Relaxed structures from a DFT study of these cases:
- a Si dangling bond (backed by three Si) with added SH near the interface of HfSiO4 on Si(001)
- a Si dangling bond (backed by three Si) near the interface of HfSiO4 on Si(001)

They can include metastable forms and reference structures, such as a clean host or a free molecule. Learned potentials proposed many of the starting structures, and made any amorphous part.

A periodic cell (H4Hf19O88SSi123), relaxed in r2SCAN:
235
Lattice="10.8885 0 0 0 10.8885 0 -1.2979 0.0441 32.6726" pbc="T T T"
O 9.258 1.413 0.14
O 1.214 3.907 0.084
O 3.601 6.806 0.081
Si 4.83 5.761 0.445
Si 5.653 10.202 0.43
Si 0.279 5.209 0.454
Si 8.116 2.486 0.627
Si 10.359 0.327 0.685
Si 2.554 7.918 0.716
Si 2.293 2.861 0.767
Si 7.441 8.588 0.762
Si 9.331 4.176 1.73
Si 6.49 1.218 1.755
Si 3.849 9.519 1.848
Si 3.85 4.141 1.916
Si 6.404 6.845 1.893
Si 9.201 9.579 1.936
Si 1.041 1.394 2.053
Si 1.108 6.725 2.058
Si 7.891 5.466 3.117
Si 5.199 2.667 3.15
Si 10.568 8.162 3.243
Si 2.473 10.872 3.234
Si 7.853 0.034 3.306
Si 10.581 2.838 3.292
Si 5.088 8.153 3.33
Si 2.505 5.425 3.39
Si 6.563 4.064 4.514
Si 3.809 1.376 4.581
Si 9.223 1.431 4.619
Si 9.193 6.809 4.581
Si 1.089 9.515 4.585
Si 6.495 9.532 4.64
Si 1.079 4.097 4.688
Si 3.798 6.82 4.731
Si 10.614 0.028 5.923
Si 5.142 0.022 5.976
Si 2.444 2.704 5.984
Si 7.877 2.764 5.978
Si 5.215 5.42 5.951
Si 10.576 5.481 5.973
Si 2.412 8.192 6.019
Si 7.862 8.163 5.975
Si 1.075 1.353 7.343
Si 6.515 1.388 7.318
Si 3.819 4.087 7.308
Si 9.238 4.113 7.35
Si 1.042 6.83 7.342
Si 9.249 9.549 7.288
Si 6.528 6.793 7.355
Si 3.787 9.557 7.359
Si 2.441 5.46 8.649
Si 2.429 0.015 8.728
Si -0.285 2.735 8.693
Si 5.168 2.745 8.68
Si 7.89 5.457 8.732
Si -0.301 8.201 8.681
Si 5.152 8.173 8.7
Si 7.882 10.899 8.65
Si 3.822 1.398 10.043
Si 9.213 1.367 10.033
Si 1.103 4.109 10.03
Si 3.768 6.812 10.05
Si 6.541 9.544 10.042
Si 6.506 4.091 10.075
Si 9.247 6.851 10.06
Si 1.059 9.525 10.067
Si 5.184 0.033 11.389
Si 7.847 2.698 11.424
Si 2.492 2.779 11.392
Si -0.254 5.487 11.377
Si 5.138 5.47 11.414
Si 2.417 8.163 11.436
Si 7.883 8.189 11.433
Si -0.321 10.892 11.385
Si 1.101 1.378 12.634
Si 9.243 4.115 12.665
Si 3.828 9.555 12.723
Si 3.827 4.122 12.833
Si 1.066 6.804 12.831
Si 6.49 6.831 12.773
Si 9.229 9.557 12.809
Si 6.486 1.353 12.851
Si -0.232 2.757 13.929
Si 2.439 0.041 14.005
Si 7.852 5.402 14.046
Si 5.165 8.246 14.147
Si 5.151 2.746 14.243
Si 2.466 5.477 14.209
Si -0.323 8.174 14.172
Si 7.848 10.865 14.217
Si 9.317 1.453 15.295
Si 1.05 4.039 15.418
Si 9.084 6.824 15.438
Si 1.149 9.569 15.406
Si 3.665 1.381 15.505
Si 6.599 4.078 15.577
Si 3.854 6.873 15.555
Si 6.519 9.497 15.69
Si -0.129 0.201 16.611
Si -0.501 5.304 16.588
Si 5.621 5.877 16.72
Si 8.354 2.972 16.791
Si 2.734 8.531 16.823
Si 4.895 10.795 16.826
Si 2.013 2.45 16.883
Si 7.317 7.547 16.892
O 9.359 4.204 17.254
O 0.9 1.281 17.377
O 3.846 9.645 17.527
H 9.979 10.34 17.624
O 0.322 6.184 17.674
O 5.353 0.828 18.108
O 8.19 2.04 18.089
H 5.25 5.52 18.11
O 2.067 8.214 18.284
O 2.38 2.996 18.361
O 7.62 7.546 18.505
Hf 0.572 7.175 19.313
O 3.143 0.653 19.612
Si 4.776 1.01 19.604
O -0.325 0.463 19.825
O 9.902 8.574 19.766
Hf 8.827 1.731 19.944
Hf 3.185 9.426 19.884
Hf 1.508 2.111 19.966
O 9.801 5.898 20.004
O -0.125 3.275 20.136
O 4.145 7.743 20.087
O 5.083 2.457 20.227
O 4.326 5.056 20.244
O 7.5 0.396 20.296
O 1.935 6.26 20.323
O 1.259 9.228 20.335
O 8.31 3.649 20.428
Hf 8.232 7.302 20.369
Si -0.241 9.856 20.498
O 5.193 10.547 20.469
Si 9.699 4.397 20.712
Si 3.507 6.378 20.73
Si 4.232 3.629 21.003
O 2.69 3.182 21.082
O 7.593 9 21.275
Si 6.613 10.374 21.44
O 7.033 6.237 21.654
O 1.383 0.962 21.866
O 3.161 9.771 22.042
O 9.324 1.682 22.087
O -0.638 9.924 22.059
O 9.935 4.736 22.289
O 3.615 6.575 22.311
O 9.286 7.371 22.35
O 4.889 3.893 22.496
O 6.911 0.584 22.649
O 5.729 9.26 22.604
Si 2.662 0.31 22.699
O 3.833 1.364 22.903
Si 8.014 1.692 23.106
Si 9.648 6.04 23.22
Hf 7.338 8.019 23.201
Hf -0.185 0.422 23.293
Hf 6.535 5.058 23.323
Hf 4.118 8.204 23.311
O 7.323 3.128 23.355
O 5.724 6.981 23.897
O 2.069 7.993 24.006
O 1.841 0.034 24.082
O 8.236 5.912 24.054
Hf 4.572 2.685 24.193
O 0.038 6.175 24.176
O 8.908 1.036 24.338
O 7.829 9.162 24.663
Si 1.333 6.822 24.875
O -0.241 10.046 24.924
O 5.668 1.301 25.012
O 3.942 9.255 25.129
O 5.619 4.385 25.166
O 2.436 5.675 25.22
O 3.009 3.122 25.319
Hf 1.727 9.445 25.699
Hf 8.863 10.36 25.77
Si 2.528 4.393 26.206
O 0.942 7.693 26.183
Si 5.903 1.091 26.575
Si 4.508 9.264 26.652
O 7.447 0.697 26.909
O 1.069 4.269 26.93
O -1.051 1.203 26.951
O 5.603 8.112 26.956
O 5.079 10.704 27.076
Hf 5.712 4.412 27.208
O 1.212 10.658 27.186
O 5.598 2.483 27.302
O 3.588 4.605 27.448
O 9.071 9.23 27.373
O 3.141 9.104 27.491
O 7.635 4.68 27.732
Si 0.215 0.787 27.811
O 1.145 2.015 28.406
Si 5.823 7.646 28.52
O 5.203 6.144 28.628
Hf 8.416 1.084 28.67
Hf 0.616 4.09 28.78
O 7.432 7.667 28.771
Si 8.514 8.885 28.84
O 9.589 3.197 28.895
Si 8.663 4.585 28.978
O -0.911 5.603 29.047
O 3.549 0.843 29.062
O -0.573 0.299 29.178
O 7.854 10.239 29.429
O 5.268 3.808 29.546
O 4.969 8.625 29.465
Si 2.322 1.693 29.587
O 1.64 5.716 29.63
Hf 3.375 9.771 29.629
Hf 3.7 5.044 29.704
O 7.185 2.063 29.78
O -1.065 8.49 29.782
O 2.427 3.306 29.902
O 1.638 8.774 29.913
O 7.743 4.543 30.327
Si 6.566 3.392 30.425
Hf 0.194 7.008 30.38
O 1.592 0.664 30.619
Hf 0.209 10.091 30.728
O 3.898 10.201 31.546
O 3.977 5.366 31.603
O -0.902 6.063 31.712
S 6.903 7.675 31.664
O 6.132 3.182 31.96
O 0.417 8.41 32.043
O -1.03 10.766 32.047
H 7.363 6.613 32.35
H 1.709 2.201 32.354

A periodic cell (H4Hf19O88SSi123), relaxed in r2SCAN:
235
Lattice="10.8885 0 0 0 10.8885 0 -1.2979 0.0441 32.6726" pbc="T T T"
O 9.25 1.429 0.14
O 1.185 3.907 0.1
O 3.596 6.821 0.07
Si 0.255 5.224 0.439
Si 4.83 5.781 0.432
Si 5.65 10.219 0.43
Si 8.109 2.505 0.627
Si 10.349 0.342 0.686
Si 2.547 7.93 0.711
Si 2.28 2.872 0.766
Si 7.446 8.601 0.774
Si 9.323 4.195 1.722
Si 6.479 1.239 1.751
Si 3.842 9.535 1.841
Si 3.844 4.157 1.901
Si 6.404 6.856 1.888
Si 1.091 6.74 2.044
Si 9.192 9.604 1.953
Si 1.034 1.403 2.055
Si 5.19 2.688 3.145
Si 7.887 5.478 3.112
Si 10.562 8.176 3.242
Si 2.465 10.881 3.233
Si 7.838 0.059 3.308
Si 10.57 2.852 3.284
Si 5.081 8.167 3.319
Si 2.495 5.442 3.374
Si 6.557 4.08 4.511
Si 3.802 1.391 4.575
Si 9.218 1.447 4.619
Si 9.187 6.821 4.577
Si 1.083 9.527 4.585
Si 6.487 9.545 4.634
Si 1.073 4.109 4.678
Si 3.791 6.832 4.719
Si 10.607 0.041 5.921
Si 5.207 5.434 5.945
Si 5.135 0.035 5.971
Si 2.437 2.718 5.978
Si 7.869 2.778 5.976
Si 10.572 5.492 5.967
Si 2.408 8.202 6.014
Si 7.855 8.176 5.97
Si 1.068 1.366 7.339
Si 6.509 1.399 7.314
Si 3.812 4.1 7.303
Si 9.233 4.126 7.346
Si 1.038 6.84 7.337
Si 9.243 9.561 7.285
Si 6.52 6.807 7.35
Si 3.781 9.569 7.355
Si 7.875 0.022 8.647
Si 2.435 5.471 8.646
Si 2.422 0.027 8.723
Si -0.292 2.747 8.69
Si 5.162 2.757 8.675
Si 7.883 5.469 8.727
Si -0.307 8.212 8.677
Si 5.146 8.185 8.697
Si 3.816 1.409 10.039
Si 9.207 1.378 10.029
Si 1.097 4.119 10.027
Si 3.763 6.823 10.046
Si 6.535 9.555 10.039
Si 6.5 4.101 10.07
Si 9.241 6.861 10.056
Si 1.053 9.535 10.063
Si 5.177 0.044 11.386
Si 7.841 2.709 11.42
Si 2.486 2.789 11.389
Si -0.261 5.497 11.373
Si 5.132 5.48 11.411
Si 2.411 8.174 11.432
Si 7.877 8.199 11.43
Si -0.327 10.902 11.381
Si 1.095 1.387 12.631
Si 9.238 4.124 12.663
Si 3.822 9.564 12.72
Si 6.48 1.363 12.848
Si 3.821 4.131 12.83
Si 1.06 6.814 12.827
Si 6.485 6.84 12.769
Si 9.223 9.567 12.806
Si -0.238 2.766 13.927
Si 2.433 0.05 14.003
Si 7.846 5.41 14.044
Si 5.159 8.255 14.143
Si 5.145 2.755 14.241
Si 2.46 5.486 14.206
Si -0.329 8.184 14.169
Si 7.842 10.875 14.214
Si 9.311 1.461 15.294
Si 1.045 4.047 15.416
Si 9.079 6.832 15.435
Si 1.144 9.577 15.404
Si 3.659 1.389 15.503
Si 6.594 4.086 15.576
Si 3.848 6.881 15.552
Si 6.513 9.505 15.687
Si -0.135 0.209 16.609
Si -0.507 5.312 16.585
Si 5.616 5.886 16.716
Si 8.349 2.98 16.791
Si 2.729 8.538 16.82
Si 4.89 10.801 16.823
Si 2.008 2.458 16.882
Si 7.312 7.555 16.888
O 9.353 4.213 17.252
O 0.894 1.289 17.377
O 3.841 9.651 17.525
H 9.973 10.348 17.623
O 0.317 6.192 17.672
O 5.349 0.833 18.106
O 8.188 2.05 18.092
H 5.243 5.53 18.108
O 2.063 8.22 18.282
O 2.375 3.001 18.361
O 7.617 7.552 18.502
Hf 0.569 7.18 19.311
O 3.14 0.657 19.611
Si 4.772 1.014 19.602
O -0.327 0.468 19.827
O 9.899 8.579 19.766
Hf 8.824 1.737 19.946
Hf 3.182 9.43 19.881
Hf 1.504 2.113 19.965
O 9.798 5.901 20.003
O -0.129 3.278 20.136
O 4.143 7.746 20.083
O 5.079 2.461 20.225
O 4.322 5.06 20.241
O 7.498 0.4 20.295
O 1.932 6.265 20.321
O 1.257 9.232 20.335
O 8.307 3.653 20.435
Hf 8.23 7.306 20.364
Si -0.244 9.86 20.499
O 5.19 10.551 20.467
Si 9.698 4.402 20.712
Si 3.504 6.382 20.727
Si 4.228 3.633 21
O 2.687 3.184 21.081
O 7.589 9.003 21.272
Si 6.61 10.377 21.437
O 7.031 6.24 21.652
O 1.379 0.965 21.869
O 3.158 9.773 22.042
O 9.322 1.684 22.091
O -0.641 9.925 22.06
O 9.939 4.742 22.289
O 3.613 6.581 22.308
O 9.283 7.374 22.348
O 4.889 3.896 22.492
O 6.907 0.585 22.648
O 5.726 9.261 22.602
Si 2.659 0.311 22.699
O 3.831 1.365 22.901
Si 8.011 1.69 23.11
Si 9.647 6.045 23.219
Hf 7.336 8.021 23.197
Hf -0.188 0.421 23.296
Hf 6.535 5.059 23.319
Hf 4.117 8.207 23.312
O 7.316 3.125 23.359
O 5.723 6.982 23.896
O 2.069 7.997 24.008
O 1.841 0.034 24.084
O 8.234 5.912 24.051
Hf 4.576 2.685 24.187
O 0.034 6.185 24.178
O 8.904 1.029 24.34
O 7.828 9.162 24.66
Si 1.333 6.825 24.875
O -0.241 10.043 24.929
O 5.665 1.298 25.012
O 3.947 9.253 25.136
O 5.618 4.389 25.161
O 2.435 5.675 25.214
O 3.014 3.123 25.314
Hf 1.728 9.448 25.701
Hf 8.862 10.352 25.776
Si 2.529 4.393 26.199
O 0.949 7.694 26.188
Si 5.905 1.094 26.575
Si 4.511 9.272 26.659
O 7.448 0.698 26.905
O -1.049 1.199 26.947
O 1.07 4.266 26.922
O 5.615 8.132 26.98
O 5.076 10.714 27.085
Hf 5.716 4.415 27.2
O 1.213 10.656 27.19
O 5.605 2.487 27.3
O 3.589 4.609 27.441
O 9.042 9.212 27.375
O 3.148 9.105 27.5
O 7.638 4.69 27.715
Si 0.216 0.789 27.812
O 1.143 2.019 28.406
Si 5.818 7.647 28.538
O 5.212 6.137 28.623
Hf 8.416 1.093 28.667
Hf 0.612 4.096 28.772
O 7.418 7.667 28.828
O 9.585 3.206 28.887
Si 8.5 8.889 28.855
Si 8.662 4.597 28.965
O -0.91 5.613 29.026
O 3.541 0.843 29.069
O -0.577 0.304 29.177
O 7.848 10.253 29.427
O 5.263 3.807 29.543
O 4.945 8.577 29.511
Si 2.317 1.696 29.592
O 1.647 5.722 29.609
Hf 3.375 9.769 29.639
Hf 3.695 5.044 29.688
O 7.188 2.072 29.781
O -1.069 8.502 29.786
O 2.424 3.311 29.902
O 1.634 8.784 29.912
O 7.734 4.56 30.31
Si 6.565 3.4 30.42
Hf 0.206 7.021 30.364
O 1.579 0.678 30.628
Hf 0.201 10.102 30.734
H 6.295 6.815 31.491
O 3.888 10.218 31.548
O 4.007 5.425 31.581
O -0.855 6.047 31.685
S 7.239 7.696 31.867
O 6.13 3.2 31.956
O 0.41 8.421 32.038
O -1.052 10.768 32.045
H 1.691 2.216 32.348

A periodic cell (H4Hf19O88SSi123), relaxed in r2SCAN:
235
Lattice="10.8885 0 0 0 10.8885 0 -1.2979 0.0441 32.6726" pbc="T T T"
O 9.241 1.418 0.142
O 1.175 3.92 0.092
O 3.586 6.813 0.073
Si 0.237 5.231 0.44
Si 4.816 5.769 0.443
Si 5.639 10.209 0.436
Si 8.1 2.495 0.626
Si 10.34 0.33 0.682
Si 2.542 7.925 0.718
Si 2.264 2.88 0.761
Si 7.433 8.592 0.78
Si 9.31 4.19 1.722
Si 6.47 1.231 1.753
Si 3.833 9.53 1.849
Si 3.829 4.151 1.911
Si 6.386 6.85 1.899
Si 1.025 1.399 2.046
Si 1.082 6.736 2.049
Si 9.185 9.591 1.951
Si 5.179 2.68 3.147
Si 7.875 5.472 3.116
Si 10.554 8.17 3.246
Si 2.454 10.88 3.233
Si 7.831 0.05 3.307
Si 10.56 2.845 3.282
Si 5.069 8.163 3.329
Si 2.483 5.436 3.382
Si 6.547 4.073 4.513
Si 3.793 1.385 4.578
Si 9.209 1.44 4.618
Si 9.177 6.814 4.58
Si 1.073 9.524 4.586
Si 6.479 9.539 4.638
Si 1.062 4.101 4.68
Si 3.779 6.826 4.726
Si 10.598 0.036 5.923
Si 5.199 5.428 5.948
Si 5.127 0.03 5.974
Si 2.429 2.713 5.981
Si 7.862 2.772 5.977
Si 10.563 5.486 5.969
Si 2.398 8.2 6.017
Si 7.848 8.17 5.973
Si 1.06 1.361 7.341
Si 6.501 1.394 7.316
Si 3.804 4.094 7.305
Si 9.224 4.12 7.348
Si 1.029 6.835 7.339
Si 9.235 9.556 7.287
Si 6.513 6.801 7.353
Si 3.774 9.564 7.358
Si 7.868 0.017 8.649
Si 2.428 5.467 8.647
Si 2.416 0.022 8.726
Si -0.298 2.743 8.692
Si 5.155 2.752 8.677
Si 7.876 5.464 8.729
Si -0.314 8.207 8.679
Si 5.139 8.18 8.699
Si 3.81 1.404 10.041
Si 9.201 1.373 10.031
Si 1.091 4.115 10.029
Si 3.757 6.818 10.048
Si 6.529 9.55 10.041
Si 6.494 4.096 10.072
Si 9.235 6.856 10.057
Si 1.047 9.53 10.064
Si 5.172 0.04 11.388
Si 7.836 2.704 11.422
Si 2.481 2.785 11.391
Si -0.266 5.493 11.375
Si 5.127 5.476 11.412
Si 2.407 8.169 11.434
Si 7.872 8.195 11.432
Si -0.332 10.898 11.382
Si 1.091 1.383 12.633
Si 9.233 4.12 12.664
Si 3.818 9.56 12.721
Si 6.476 1.359 12.849
Si 3.817 4.127 12.832
Si 1.056 6.81 12.829
Si 6.481 6.835 12.771
Si 9.219 9.563 12.807
Si -0.241 2.762 13.928
Si 2.429 0.046 14.004
Si 7.842 5.407 14.046
Si 5.157 8.252 14.145
Si 5.143 2.752 14.242
Si 2.457 5.482 14.207
Si -0.332 8.18 14.171
Si 7.839 10.871 14.215
Si 9.309 1.458 15.295
Si 1.043 4.043 15.417
Si 9.077 6.828 15.436
Si 1.141 9.573 15.406
Si 3.658 1.385 15.503
Si 6.591 4.082 15.578
Si 3.846 6.878 15.553
Si 6.512 9.501 15.687
Si -0.137 0.206 16.61
Si -0.508 5.309 16.586
Si 5.614 5.883 16.718
Si 8.348 2.977 16.792
Si 2.729 8.535 16.821
Si 4.89 10.799 16.823
Si 2.007 2.454 16.882
Si 7.311 7.552 16.89
O 9.352 4.21 17.253
O 0.893 1.286 17.376
O 3.841 9.649 17.526
H 9.97 10.347 17.625
O 0.318 6.188 17.672
O 5.352 0.83 18.105
O 8.189 2.046 18.092
H 5.241 5.527 18.109
O 2.065 8.216 18.283
O 2.378 2.996 18.36
O 7.619 7.548 18.502
Hf 0.574 7.174 19.312
O 3.146 0.654 19.613
Si 4.778 1.011 19.603
O -0.319 0.464 19.827
O 9.906 8.575 19.765
Hf 8.832 1.733 19.944
Hf 3.188 9.426 19.882
Hf 1.511 2.111 19.967
O 9.803 5.897 20.003
O -0.122 3.274 20.136
O 4.148 7.743 20.081
O 5.086 2.458 20.226
O 4.33 5.056 20.243
O 7.507 0.395 20.294
O 1.939 6.26 20.321
O 1.263 9.227 20.338
O 8.313 3.649 20.434
Hf 8.235 7.301 20.364
Si -0.237 9.856 20.499
O 5.198 10.548 20.467
Si 9.703 4.398 20.713
Si 3.512 6.379 20.727
Si 4.236 3.63 21.003
O 2.695 3.182 21.082
O 7.597 9 21.271
Si 6.618 10.374 21.437
O 7.038 6.237 21.653
O 1.39 0.962 21.87
O 3.168 9.77 22.042
O 9.33 1.682 22.088
O -0.634 9.923 22.06
O 9.944 4.737 22.289
O 3.621 6.579 22.308
O 9.292 7.371 22.347
O 4.896 3.894 22.495
O 6.917 0.582 22.648
O 5.734 9.258 22.602
Si 2.67 0.309 22.699
O 3.842 1.363 22.902
Si 8.019 1.689 23.107
Si 9.655 6.042 23.219
Hf 7.344 8.017 23.196
Hf -0.177 0.42 23.294
Hf 6.542 5.057 23.323
Hf 4.126 8.204 23.312
O 7.325 3.123 23.358
O 5.731 6.979 23.896
O 2.078 7.995 24.007
O 8.243 5.911 24.052
O 1.853 10.919 24.085
Hf 4.587 2.682 24.19
O 0.044 6.181 24.175
O 8.914 1.03 24.338
O 7.835 9.162 24.657
Si 1.342 6.822 24.874
O -0.231 10.042 24.925
O 5.677 1.294 25.013
O 3.96 9.242 25.14
O 5.627 4.386 25.165
O 2.444 5.673 25.214
O 3.024 3.121 25.316
Hf 1.742 9.443 25.701
Hf 8.871 10.354 25.766
Si 2.54 4.392 26.201
O 0.956 7.691 26.185
Si 5.912 1.089 26.576
Si 4.523 9.262 26.665
O 7.456 0.688 26.909
O -1.041 1.195 26.946
O 1.08 4.265 26.924
O 5.631 8.127 26.988
O 5.08 10.71 27.084
Hf 5.722 4.414 27.207
O 1.227 10.659 27.183
O 5.616 2.484 27.299
O 3.598 4.608 27.444
O 9.072 9.199 27.357
O 3.154 9.097 27.499
O 7.644 4.689 27.725
Si 0.227 0.786 27.808
O 1.15 2.015 28.408
O 5.212 6.143 28.633
Si 5.831 7.647 28.552
Hf 8.427 1.091 28.666
Hf 0.624 4.093 28.773
O 7.435 7.668 28.834
Si 8.523 8.883 28.828
O 9.596 3.195 28.882
Si 8.671 4.585 28.972
O -0.9 5.602 29.037
O 3.544 0.84 29.075
O -0.565 0.292 29.171
O 7.868 10.238 29.42
O 5.275 3.807 29.539
O 4.961 8.607 29.497
Si 2.321 1.696 29.596
O 1.652 5.72 29.618
Hf 3.378 9.767 29.638
Hf 3.708 5.045 29.702
O 7.188 2.056 29.778
O -1.071 8.493 29.793
O 2.431 3.31 29.902
O 1.632 8.783 29.91
O 7.755 4.531 30.319
Si 6.572 3.389 30.421
Hf 0.212 7.014 30.374
O 1.579 0.683 30.635
Hf 0.21 10.103 30.737
H 7.832 8.424 31.434
O 3.981 5.387 31.6
O 3.878 10.207 31.553
O -0.884 6.072 31.694
S 6.976 7.48 31.861
O 6.124 3.182 31.951
O 0.414 8.424 32.042
O -1.074 10.75 32.034
H 1.678 2.23 32.342

A periodic cell (H4Hf19O88SSi123), relaxed in HSE06:
235
Lattice="10.8885 0 0 0 10.8885 0 -1.2979 0.0441 32.6726" pbc="T T T"
O 1.178 3.904 0.142
O 3.602 6.813 0.105
O 9.26 1.418 0.171
Si 0.253 5.221 0.469
Si 4.831 5.771 0.452
Si 5.65 10.212 0.457
Si 8.118 2.493 0.642
Si 10.354 0.33 0.715
Si 2.55 7.922 0.731
Si 2.276 2.869 0.794
Si 7.443 8.602 0.808
Si 9.324 4.187 1.742
Si 6.486 1.229 1.769
Si 3.847 4.15 1.922
Si 6.405 6.847 1.908
Si 3.846 9.523 1.864
Si 9.193 9.598 1.981
Si 1.038 1.395 2.08
Si 1.094 6.735 2.067
Si 7.89 5.47 3.129
Si 5.194 2.679 3.159
Si 7.84 0.054 3.328
Si 10.571 2.846 3.302
Si 5.084 8.156 3.337
Si 10.564 8.169 3.264
Si 2.471 10.872 3.251
Si 2.499 5.435 3.393
Si 6.56 4.071 4.523
Si 3.808 1.383 4.588
Si 9.221 1.441 4.634
Si 9.189 6.812 4.592
Si 1.087 9.519 4.6
Si 6.489 9.536 4.648
Si 1.077 4.102 4.692
Si 3.794 6.823 4.737
Si 10.611 0.034 5.93
Si 5.139 0.027 5.982
Si 2.442 2.71 5.987
Si 7.873 2.772 5.987
Si 5.212 5.424 5.954
Si 10.576 5.485 5.977
Si 2.411 8.195 6.026
Si 7.859 8.168 5.981
Si 1.073 1.358 7.344
Si 6.513 1.391 7.321
Si 3.817 4.091 7.308
Si 1.041 6.832 7.344
Si 9.248 9.553 7.29
Si 9.237 4.119 7.353
Si 6.524 6.798 7.356
Si 3.785 9.562 7.362
Si 7.881 0.014 8.648
Si 2.44 5.463 8.646
Si 2.426 0.02 8.727
Si -0.287 2.739 8.691
Si 5.166 2.749 8.677
Si 7.887 5.461 8.73
Si -0.302 8.205 8.679
Si 5.151 8.177 8.698
Si 3.819 1.401 10.037
Si 9.212 1.37 10.028
Si 1.103 4.11 10.023
Si 3.767 6.815 10.044
Si 6.541 9.546 10.036
Si 6.505 4.093 10.069
Si 9.246 6.854 10.054
Si 1.057 9.528 10.063
Si 5.183 0.036 11.377
Si 7.846 2.7 11.415
Si 2.491 2.783 11.385
Si -0.255 5.488 11.364
Si 5.137 5.473 11.405
Si 2.417 8.166 11.427
Si 7.882 8.191 11.424
Si -0.323 10.895 11.377
Si 1.1 1.381 12.624
Si 9.244 4.118 12.651
Si 3.83 9.558 12.708
Si 6.484 1.354 12.838
Si 3.828 4.124 12.822
Si 1.066 6.803 12.815
Si 6.49 6.832 12.759
Si 9.226 9.56 12.797
Si -0.235 2.76 13.914
Si 2.443 0.044 13.988
Si 7.851 5.403 14.029
Si -0.324 8.173 14.149
Si 5.167 8.249 14.129
Si 5.153 2.749 14.228
Si 2.467 5.479 14.193
Si 7.841 10.863 14.201
Si 9.309 1.452 15.274
Si 1.051 4.041 15.4
Si 9.084 6.825 15.415
Si 1.152 9.564 15.375
Si 3.668 1.384 15.488
Si 3.858 6.878 15.532
Si 6.605 4.079 15.559
Si 6.516 9.494 15.675
Si -0.131 0.194 16.569
Si -0.501 5.307 16.562
Si 5.626 5.882 16.691
Si 8.357 2.971 16.776
Si 2.736 8.535 16.802
Si 4.893 10.795 16.811
Si 2.006 2.443 16.859
Si 7.323 7.547 16.874
O 9.36 4.205 17.217
O 0.901 1.268 17.321
O 3.84 9.65 17.507
H 9.989 10.338 17.594
O 0.309 6.185 17.657
O 5.35 0.818 18.099
O 8.203 2.058 18.086
H 5.244 5.521 18.078
O 2.357 2.976 18.343
O 2.072 8.214 18.26
O 7.636 7.541 18.484
Hf 0.585 7.173 19.29
O 3.154 0.657 19.612
Si 4.785 1.01 19.597
O -0.325 0.46 19.815
O 9.917 8.569 19.757
Hf 8.831 1.735 19.941
Hf 3.195 9.429 19.872
Hf 1.524 2.118 19.974
O 9.815 5.896 20.002
O -0.116 3.271 20.143
O 4.15 7.745 20.059
O 5.088 2.46 20.213
O 4.342 5.062 20.242
O 7.5 0.405 20.297
O 1.952 6.264 20.298
O 1.27 9.231 20.311
O 8.328 3.651 20.434
Hf 8.244 7.302 20.352
Si -0.229 9.854 20.484
O 5.2 10.551 20.465
Si 9.715 4.399 20.712
Si 3.518 6.387 20.712
Si 4.249 3.635 20.995
O 2.709 3.191 21.075
O 7.595 8.998 21.26
Si 6.621 10.374 21.433
O 7.055 6.241 21.653
O 1.39 0.964 21.865
O 3.167 9.773 22.037
O -0.618 9.919 22.044
O 9.328 1.671 22.089
O 9.954 4.743 22.285
O 3.622 6.604 22.288
O 9.293 7.371 22.339
O 4.907 3.89 22.488
O 6.922 0.572 22.649
O 5.739 9.256 22.598
Si 2.664 0.308 22.695
O 3.825 1.366 22.914
Si 8.021 1.68 23.109
Si 9.66 6.046 23.21
Hf 7.348 8.016 23.185
Hf -0.183 0.411 23.289
Hf 6.557 5.051 23.316
Hf 4.131 8.208 23.317
O 7.332 3.115 23.356
O 5.737 6.974 23.88
O 8.251 5.91 24.044
O 2.089 7.987 24.022
O 1.839 10.911 24.073
Hf 4.575 2.689 24.189
O 0.046 6.188 24.166
O 8.916 1.018 24.336
O 7.853 9.142 24.656
Si 1.337 6.822 24.88
O -0.238 10.044 24.926
O 5.66 1.308 25.019
O 5.632 4.384 25.158
O 2.428 5.671 25.232
O 3.946 9.248 25.15
O 3.02 3.131 25.32
Hf 1.726 9.447 25.699
Hf 8.864 10.34 25.777
Si 2.532 4.389 26.213
O 0.942 7.696 26.181
Si 5.907 1.095 26.577
Si 4.502 9.28 26.675
O 7.445 0.683 26.906
O 1.082 4.252 26.942
O -1.057 1.188 26.964
O 5.6 8.139 26.998
O 5.069 10.723 27.085
Hf 5.722 4.416 27.202
O 1.206 10.665 27.177
O 5.624 2.49 27.303
O 3.598 4.604 27.448
O 9.038 9.212 27.388
O 3.141 9.119 27.513
O 7.64 4.69 27.728
Si 0.212 0.78 27.822
O 1.133 2.007 28.425
O 5.206 6.133 28.629
Si 5.805 7.645 28.551
Hf 8.414 1.082 28.67
Hf 0.608 4.085 28.785
O 7.404 7.675 28.84
O 9.582 3.197 28.89
Si 8.497 8.885 28.866
Si 8.66 4.582 28.976
O -0.911 5.594 29.05
O 3.527 0.833 29.096
O -0.578 0.291 29.184
O 7.854 10.248 29.44
O 4.926 8.564 29.525
Si 2.303 1.685 29.61
O 5.266 3.806 29.562
O 1.638 5.708 29.631
Hf 3.694 5.031 29.706
Hf 3.368 9.764 29.669
O 7.188 2.064 29.781
O -1.075 8.488 29.799
O 2.417 3.3 29.908
O 1.624 8.787 29.93
O 7.737 4.543 30.319
Si 6.57 3.386 30.43
Hf 0.196 7.007 30.388
O 1.567 0.671 30.646
Hf 0.189 10.092 30.751
H 6.275 6.825 31.533
O 3.993 5.412 31.6
O 3.887 10.211 31.576
O -0.856 6.04 31.716
S 7.219 7.708 31.891
O 6.146 3.179 31.966
O 0.42 8.408 32.052
O -1.046 10.75 32.08
H 1.675 2.219 32.365
